Computed values

Task: estimate the MS-B86bl result for W2TaHfGe2 in P4mm.
Answer: volume 16.7 Å³ per atom

Q: What does DFT-PBEsol give for Cu9InSn2 in P-6m2 (on the lattice of Ag9InSn2)?
A: The mean distance to the nearest neighbour is 2.535 Å and the mean distance from the Cu site to its 12 nearest neighbours is 2.853 Å.